First-principles data

At the r²SCAN+rVV10 level, the reaction C3H7O* → C3H6 + O* + H* at a full inhibitor layer of isopropanol (bound by iPrOH → C3H7O* + ½ H2; 3.8 per nm²) on bare Ru(0001) slab (1.57 nm² cell) (remark: this method missed its lab check on layers' densities and losses; other bonds change too; the products may lie far above their lowest places) shows a reaction energy (to the adsorbed products) of 0.13 eV. According to r²SCAN+rVV10//rev-vdW-DF2, the reaction MoHCp2* → MoH(Cp)* + (Cp)* on Mo(111) (remark: this method puts whole depositions too far uphill) has a reaction energy (each species adsorbed separately) of -0.64 eV.